{"compound": "PtNiGe2", "space_group": "Pmc2_1, #26", "system": "+1.2% isotropic strain within the (001) plane", "method": "PBE", "a [angstrom]": 3.651, "b [angstrom]": 6.147, "lattice constant c [angstrom]": 5.519, "ρ_calc [g cm⁻³]": 10.70, "⟨dNN⟩ [angstrom]": 2.431, "shortest center-to-vertex distance in the Ni coordination polyhedron [angstrom]": 2.415}
{"compound": "ordered Ba0.5Sr0.5TiO3", "space_group": "Cm, #8", "system": "+1% isotropic strain within the (001) plane", "method": "PBEsol", "strain energy [meV atom⁻¹]": 1.160, "mean biaxial stress (tension positive) [GPa]": 1.631}
{"compound": "ordered Na3OCl0.5Br0.5", "space_group": "P4/mmm, #123", "method": "PBE+D3(BJ)", "remark": "doubtful: it includes the strain energy of another functional's geometry", "formation enthalpy [eV atom⁻¹]": -1.5}
{"compound": "ordered AlP0.5As0.5", "space_group": "R3m, #160", "method": "PET-OMAD-S (machine-learned potential)", "remark": "without LO-TO splitting", "ω_max(Γ) [cm⁻¹]": 412}